Computed values

[PBEsol] RbKSn2O3 (R-3m): me* = 0.26 m0
[mBJ] Si2GeO6 (C2): me* = 0.64 m0
[PBEsol] Cs3SbAsI9 (P3m1): me* = 0.22 m0
[PBE+D3(BJ)] Ca3AsPO8 (R3m): me* = 0.52 m0
[r2SCAN] ordered Sn0.75Si0.25S0.25Se1.75 (P1): me* = 0.33 m0
[PBE] ordered GaSe0.5S0.5 (R3m), two-dimensional structure, 1-layer slab: me* = 0.20 m0
[PBEsol] Na3MnCPO7 (P21/m): me* = 0.53 m0
[PBEsol] Ga3Al2AsSb4 (Imm2) (remark: doubtful: the gap is so narrow that the bands may be inverted): me* = 0.03 m0
[PBEsol] ordered Hf0.5Zr2.5SiO8 (I-4m2): me* = 2.37 m0
[PBEsol] ScInO3 (R-3): me* = 0.43 m0
[r²SCAN+D3(BJ)] Na8TiSn3O12 (C2): me* = 0.71 m0
[r2SCAN] TaNbO5 (P-1) (remark: doubtful): me* = 1.58 m0